First-principles data

a single Ru adatom on the Cu_0.75Ir_0.25 top layer of Cu(111) was studied in RPBE (remark: not checked against measurements; the added element's arrangement is assumed), where its E_a for hopping along the fast-diffusion direction equals 0.624 eV and its exchange diffusion barrier with a surface atom equals 0.869 eV.
Within RPBE, Ru adatom on Pt(2 ML)/Ru(0001), pseudomorphic (remark: not checked against measurements; the adatom is metastable, as it's lower once it enters or rearranges the surface; the added element's arrangement is assumed) is found to have an E_a for hopping along the fast-diffusion direction of 0.164 eV.
Cu on Mo(110)-supported pseudomorphic bilayer Ta (one adatom) was studied in r²SCAN+rVV10 (remark: not checked against measurements; the added element's arrangement is assumed), where its E_a for hopping along the fast-diffusion direction equals 0.298 eV.
a single Mo adatom on the Co_0.75Al_0.25 top layer of Co(0001) was studied in RPBE (remark: not checked against measurements; a lower route may have been missed; the program warned about an electronic state; the added element's arrangement is assumed), where its E_a for hopping along the fast-diffusion direction equals 1.084 eV.